AlN (aluminium nitride) [P63mc, No. 186], ordered alloy with B on 1 of 6 Al sites, wurtzite structure, neutral Al5BN6 cell of symmetry P31m, in tension along [0001], other stresses relaxed
functional: r²SCAN
distance between the B-N neighbours that the load stretches most (at 0% tensile strain): 1.598 Å
distance between the B-N neighbours that the load stretches most (at 1% tensile strain): 1.613 Å
distance between the B-N neighbours that the load stretches most (at 2.5% tensile strain): 1.640 Å
distance between the B-N neighbours that the load stretches most (at 5% tensile strain): 1.696 Å
distance between the B-N neighbours that the load stretches most (at 6.2% tensile strain): 1.746 Å
distance between the B-N neighbours that the load stretches most (at 7.5% tensile strain): 1.805 Å